Task: estimate the rev-vdW-DF2//r2SCAN+rVV10 result for AlMe3 adsorbed on aminated monoclinic HfO2(001), with 3.8 bridging NH2 and 3.8 bridging OH per nm² (molecular adsorbate, areal density 0.95 nm⁻²) (remark: not checked against measurements; the surface is metastable, as it has a lower form).
Answer: adsorption energy (against half a free Al2Me6 molecule) -0.86 eV

Q: What does HSE06-D3//r2SCAN+rVV10 give for BH3 adsorbate on a bare α-Al2O3(0001) slab (molecular adsorbate, areal density 0.73 nm⁻²) (remark: not checked against measurements)?
A: The adsorption energy (against half a free B2H6 molecule) is -0.90 eV.

Q: What does r2SCAN+rVV10 give for AlMe2Cl adsorbed on bare Ge(100), with buckled dimers (p(2×2)) (coverage 0.78 per nm², intact) (remark: this method missed its lab check; at best metastable, as a reacted form is lower in r2SCAN+rVV10)?
A: The adsorption energy (against half a free [AlMe2Cl]2 molecule) is -0.81 eV.

Q: What does r2SCAN+rVV10 on rescaled rev-vdW-DF2 geometries give for Si/Rh(100) (Si at its most stable site, 1.7 atoms/nm²) (remark: the same calculation in rev-vdW-DF2 missed its lab check on pure metals)?
A: The adsorption energy (Si taken from solid Si, negative if exothermic) is -2.17 eV.

Task: estimate the r2SCAN+rVV10 result for the reaction InCH3(g) → InCH3* (adsorption of a growth species) on clean Si(001)-2×1, with its top layer of Ge (2.36 nm² supercell) (remark: not checked against measurements).
Answer: adsorption energy (negative if bound) -2.16 eV

Task: estimate the RPBE-D3(0) on r2SCAN+rVV10 geometries result for a single HCl molecule on freestanding graphene with a pore formed by removing one six-carbon ring and capping each of the 6 edge atoms with one H (remark: r2SCAN+rVV10 missed its lab check on the few such cases measured).
Answer: adsorption energy (in its physisorption well, negative if bound) -0.267 eV

Task: estimate the vdW-DF2 result for AlMe3 adsorbed on bare TiN(100) (coverage 0.86 per nm², intact) (remark: the same calculation in r2SCAN+rVV10 missed its lab check).
Answer: adsorption energy (against half a free Al2Me6 molecule) -1.09 eV

Task: estimate the BEEF-vdW on rescaled rev-vdW-DF2 geometries result for N/Ru(0001) (N at its most stable site, 1.7 atoms/nm²) (remark: the same calculation in rev-vdW-DF2 missed its lab check on pure metals).
Answer: adsorption energy (N taken from gaseous NH3 minus 3/2 H2, negative if exothermic) -0.18 eV

Q: What does ωB97M-V//r2SCAN+rVV10 give for AlCl3 adsorbed on β-Si3N4(0001) with 6.0 Cl and 6.0 NH per nm² (coverage 0.67 per nm², intact) (remark: not checked against measurements)?
A: The adsorption energy (against half a free Al2Cl6 molecule) is 0.17 eV.

Task: estimate the RPBE-D3//r2SCAN+rVV10 result for AlMe2Cl adsorbed on chlorinated rutile TiO2(110), with 2.6 terminal Cl and 2.6 bridging Cl per nm² (molecular adsorbate, areal density 0.87 nm⁻²) (remark: not checked against measurements; depends on the slab's thickness; at best metastable, as a reacted form is lower in r2SCAN+rVV10).
Answer: adsorption energy (against half a free [AlMe2Cl]2 molecule) -0.75 eV

Q: What does rev-vdW-DF2//r2SCAN+rVV10 give for AlCl3 on the hydroxylated (111) surface of cubic bixbyite In2O3, 3.4 bridging OH nm⁻² (molecular adsorbate, areal density 0.56 nm⁻²) (remark: not checked against measurements; at best metastable, as a reacted form is lower in r2SCAN+rVV10)?
A: The adsorption energy (against half a free Al2Cl6 molecule) is -2.19 eV.

Task: estimate the rev-vdW-DF2//r2SCAN+rVV10 result for AlCl3 at the mono-Cl-terminated Si(111) surface, one Cl per topmost Si (molecular adsorbate, areal density 0.87 nm⁻²) (remark: not checked against measurements).
Answer: adsorption energy (against half a free Al2Cl6 molecule) 0.31 eV

Q: What does r2SCAN+rVV10 give for one H2 molecule on free-standing monolayer h-BN with a single N vacancy (the relaxed defect's two sides differ, and one is called the upper) (remark: r2SCAN+rVV10 missed its lab check on the few such cases measured; the molecule can also react with the sheet)?
A: The adsorption energy (in its physisorption well on the upper side, negative if bound) is -0.056 eV.

Q: What does HSE06-D3(BJ) on r2SCAN+rVV10 geometries give for one Ar atom on free-standing graphene with a six-atom hole (one ring) whose 6 rim atoms are replaced by N (remark: r2SCAN+rVV10 missed its lab check on the few such cases measured)?
A: The adsorption energy (in its physisorption well, negative if bound) is -0.140 eV.

Task: estimate the rev-vdW-DF2//r2SCAN+rVV10 result for AlMe3 adsorbed on 4H-SiC(0001), with one H on each top Si atom (coverage 1.02 per nm², intact) (remark: not checked against measurements).
Answer: adsorption energy (against half a free Al2Me6 molecule) 0.08 eV

Task: estimate the RPBE//r2SCAN+rVV10 result for the reaction GaCl(g) → GaCl* (adsorption of a growth species) on clean InN(10-10) (1.61 nm² cell) (remark: not checked against measurements).
Answer: adsorption energy (negative if bound) -1.40 eV